DFT results

crystal, space group, case, theory, result, measured
GdMgB5O10, P21/c, 155Gd Mössbauer spectrum, r²SCAN, Gd isomer shift relative to the SmPd3 source 0.62 mm/s; Gd quadrupole interaction eQV_zz -9.46 mm/s; Vzz at the Gd nucleus -21.5 ×10²¹ V/m²; η of the EFG at Gd 0.43, -
triclinic ZnAl2Te2Se2, "P1, no. 1", -, r²SCAN, r2SCAN-calculated gap in the absence of spin-orbit effects 2.39 eV, -
tetragonal LaPt2P2, "P4/nmm, no. 129", -, r²SCAN, mean Bader basin volume V_Bader of La 19.8 Å^3; mean Bader basin volume V_Bader of Pt 19.6 Å^3; mean Bader basin volume V_Bader of P 15.6 Å^3, -
orthorhombic MoFe2B, "Cmcm, no. 63", -, r²SCAN, Vzz at the B nucleus -0.06 ×10²¹ V/m²; η of the EFG at B 0.62; magnitude of the B quadrupole coupling constant 0.055 MHz; highest zero-field quadrupole resonance frequency of the B nuclei 0.029 MHz, -
monoclinic Ag2Au2In, "C2/m, no. 12", -, r²SCAN, mean Bader effective charge QB of Ag 0.07 e; mean Bader effective charge QB of Au -0.43 e; mean Bader effective charge QB of In 0.72 e, -
tetragonal LaNi2Si3, "I4/mmm, no. 139", -, r²SCAN, Ni–Si nearest-neighbor distance 2.30 angstrom; La–Si nearest-neighbor distance 3.10 angstrom, -
monoclinic Pd12Pt5Au, "C2/m, no. 12", -, r²SCAN, mean Bader basin volume V_Bader of Pd 14.4 Å^3; mean Bader basin volume V_Bader of Pt 16.7 Å^3; mean Bader basin volume V_Bader of Au 16.6 Å^3, -
monoclinic CuPdTe4, "P2/m, no. 10", -, r²SCAN, bulk elastic modulus 62 GPa, -
orthorhombic Nb3Ni2Pt3, "Immm, no. 71", -, r²SCAN, plasma frequency 4.36 eV; root-mean-square Fermi velocity 3.56 ×10⁵ m/s; product of electrical resistivity ρ and carrier mean free path λ 10.4 ×10⁻¹⁶ Ω m²; min. plasma freq. 3.33 eV; max. plasma freq. 5.52 eV; product of resistivity and electron mean free path along the most favourable axis 7.12 ×10⁻¹⁶ Ω m², -
HfZr2Sn2, P4/mbm, -, r²SCAN, Im ε_inter at ħω = 0.5 eV 45; Im ε_inter at ħω = 0.75 eV 35; Im ε_inter at ħω = 1 eV 25; Im ε_inter at ħω = 1.25 eV 24; Im ε_inter at ħω = 1.5 eV 18; Im ε_inter at ħω = 2 eV 18, -
monoclinic ThI2Br2, "C2/m, no. 12", -, r²SCAN+rVV10 shifted to the HSE06 gap, n at 589 nm along the indicatrix axis 6° from the crystallographic c axis 2.08; refractive index at 589 nm nearly parallel to a* 2.14; index of refraction along b at a wavelength of 589 nm 2.27, -
tetragonal BiAl2Te4, "P4/nnc, no. 126", -, r²SCAN+rVV10, formation energy relative to the convex hull 0.0 meV per atom; cohesive energy 3.33 eV/atom; calculated density 5.50 g/cm³; spin-orbit-corrected formation energy per atom -0.439 eV/atom, -
Pd7Ge2Sb, I4/mmm, -, r²SCAN, L* value 80; a* (CIELAB colour) -3; CIE 1976 b* coordinate 6; colour coordinate C* (CIELAB) 7, -
orthorhombic Mg3Pd7P2, "Cmmm, no. 65", -, r²SCAN, unscreened Drude plasma frequency ħω_p 3.86 eV; minimum unscreened ħω_p over polarizations 3.67 eV; negative of the ratio of the real to the imaginary part of the permittivity at 633 nm 0.48; solar energy absorption of an opaque layer 35 %; visible transmittance T_vis at a film thickness of 10 nm 26 %; hyperbolic window width 0.00 eV, -
tetragonal Ir2TaIn, "P4/mmm, no. 123", -, r²SCAN, unscreened Drude plasma frequency ħω_p 6.19 eV; minimum unscreened ħω_p over polarizations 5.87 eV; position of the lowest plasmon resonance 12.45 eV; solar energy absorption of an opaque layer 41 %; visible transmittance T_vis at a film thickness of 10 nm 18 %; hyperbolic window width 0.00 eV, -
tetragonal germanium oxide, "I-42d, no. 122", -, HSE06, computed band gap 5.8 eV, "GeO2 (rutile, P42/mnm): band gap 4.68 eV"
monoclinic RbPu(SO4)2, "P2/c, no. 13", -, r²SCAN+U, cell volume per atom 16 Å3/atom, -
La5ScZn6, Immm, -, r²SCAN, Sc–Zn nearest-neighbor distance 2.90 angstrom; La–Zn nearest-neighbor distance 3.08 angstrom, -
Dy4O4Se3, Amm2, -, r²SCAN, me*[100] 0.080 m0; electron m* (∥ b) 1.8 m0; electron effective mass along [001] 5.2 m0, -
monoclinic Zr4Pd2In5, "P2/m, no. 10", -, r²SCAN, cell volume per atom 21 Å3/atom, -
KPdPaTe3, Cmcm, -, r²SCAN+rVV10, mean Bader effective charge QB of K 0.80 e; mean Bader effective charge QB of Pd -0.38 e; mean Bader effective charge QB of Pa 1.87 e; mean Bader effective charge QB of Te -0.76 e, -
monoclinic CuSe3O9, "Cc, no. 9", -, r²SCAN, formation energy relative to the convex hull 76 meV per atom; cohesive energy 3.42 eV/atom; calculated density 3.65 g/cm³, -
triclinic Li3V2(HPO4)2(PO4)2, "P1, no. 1", -, HSE06, computed band gap 1.7 eV, -
tetragonal Ba2Pt4InSn3, "P-4m2, no. 115", -, r²SCAN, Im ε_inter at ħω = 3 eV 6.8; Im ε_inter at ħω = 5 eV 6.8, -
Y4RuPd3, P4/mmm, -, r²SCAN, plasma frequency 4.98 eV; root-mean-square Fermi velocity 6.83 ×10⁵ m/s; product of electrical resistivity ρ and carrier mean free path λ 14.1 ×10⁻¹⁶ Ω m²; min. plasma freq. 4.62 eV; max. plasma freq. 5.62 eV; product of resistivity and electron mean free path along the most favourable axis 11.4 ×10⁻¹⁶ Ω m², -
orthorhombic Ca2FeO4, "Cmce, no. 64", -, r²SCAN+U, maximum spin moment within an atomic sphere 3.44 Bohr magnetons; relative energy of the lowest-lying non-altermagnetic spin structure (lowest altermagnet taken as zero) -252 meV per magnetic atom, -
tetragonal LaScGa6, "P4/mmm, no. 123", -, r²SCAN, Vzz at the La nucleus 4.84 ×10²¹ V/m²; η of the EFG at La 0.00; magnitude of the La quadrupole coupling constant 24.1 MHz; highest zero-field quadrupole resonance frequency of the La nuclei 5.17 MHz; Vzz at the Sc nucleus -1.70 ×10²¹ V/m²; η of the EFG at Sc 0.00, -
monoclinic NpFe2Ge2, "C2/m, no. 12", -, r²SCAN, second-order elastic constant C46 4.8 GPa, -
Au3ScO6, P-1, -, HSE06, "computed smallest direct band-gap energy Eg,dir 2.57 eV; computed band gap including spin-orbit coupling 2.52 eV; computed lowest direct bandgap including spin-orbit interaction 2.52 eV", -
rhombohedral Ta3Nb4Co6, "R-3m, no. 166", -, r²SCAN, computed band gap including spin-orbit coupling 0.00 eV, -
monoclinic NaMgSbSe3, "P2_1/m, no. 11", -, r²SCAN+rVV10, computed lowest direct bandgap including spin-orbit interaction 1.27 eV, -
monoclinic NaInP2O7, "P2_1/c, no. 14", -, r²SCAN, electron effective mass along [001] 0.47 m0; electron m* (∥ b) 0.50 m0; electron effective mass perpendicular to the bc plane 0.55 m0, -